First-principles data

When orthorhombic barium disilicate(1 0 0) (Ba termination above 2 O, from the bulk band edges) is calculated with r2SCAN, the ionization energy is 5.2 eV.
We ran r²SCAN+rVV10 with HSE06 band edges on interstitial hydrogen in Zn₄TeSe₃ [R3m, no. 160] (under the most favorable growth conditions for the defect) and found that its formation energy with Fermi level at valence band top (charge +1) is 1.62 eV and its formation energy with Fermi level at valence band top (charge -1) is 3.11 eV.
When the (11-20) surface of Y3CoAlS7 [P63] (ending in Y over YS, from the bulk band edges) is calculated with r2SCAN, the electron affinity is 3.7 eV.
We ran r²SCAN with HSE06 band edges on antisite cadmium on the copper sublattice in Ba₂Cu₂Cd₂S₅ [C2/m, no. 12] (under the most favorable growth conditions for the defect) and found that its formation energy with Fermi level at valence band top (charge +1) is 0.07 eV, its formation energy with Fermi level at valence band top (charge -1) is 2.98 eV, its formation energy with Fermi level at valence band top (charge -2) is 5.29 eV and its formation energy with Fermi level at valence band top (charge -3) is 7.20 eV.
We ran r²SCAN+rVV10 with HSE06 band edges on a sulfur-site vacancy in Cs₃Pr₂PmS₆ [C2/m, no. 12] (4i Wyckoff site with reduced coordinates (0.23, 0, 0.69)) (remark: further charges may be stable) and found that its emission width at 300 K (hole capture at charge +1) is 0.44 eV.
When the (1 0 0) surface of dichromium boride (Cr₂B) [I4/mcm, no. 140] (half a layer of B termination above Cr) is calculated with r2SCAN, the outer atoms move out from slab middle (B) is -0.17 Å.
We ran r2SCAN on the (010) surface of epsilon-Cu3Sn [Pmmn] (ending in half a plane of Cu over CuSn) and found that its tensile surface stress averaged over directions is 1.0 N/m.
When zirconium hopping between interstitial positions in 3C-carborundum (4+ charge state) is calculated with RPA+ on HSE06's orbitals (remark: In r2SCAN a form with the displaced host atom further from the guest, or the host further rearranged, lies up to 0.5 eV below the lowest compact form; this method missed its lab check), the migration barrier (in all three dimensions) is 2.62 eV.
We ran r²SCAN+rVV10 with HSE06 band edges on antisite gallium on the tellurium sublattice in digallium tritelluride (Ga₂Te₃) [Cc, no. 9] (Wyck. 4a, frac. coords. 0.13 0.42 0.36) (remark: further charges may be stable) and found that its emission width at 300 K (electron capture at charge +1) is 0.32 eV.
When Y₃Au₂(1 0 0) [P4/mbm, no. 127] (half a layer of Y termination above Au) is calculated with r2SCAN, the tensile surface stress averaged over directions is 0.4 N/m.
We ran r²SCAN with HSE06 band edges on magnesium substituting for copper in AgCuGeSe₃ [Cc, no. 9] (under the most favorable growth conditions for the defect) (remark: further charges may be stable) and found that its formation energy with Fermi level in mid gap is 0.28 eV.
We ran r²SCAN+rVV10 on a disordered solid solution of GeₓSr₁₋ₓTe (x = 0.743) [Fm3̄m, no. 225] and found that its mixing energy is 59.8 meV/atom, its interaction parameter is 0.627 eV per shared site, its density is 5.57 g/cm³ and its volume above Vegard's law is 5.9 %.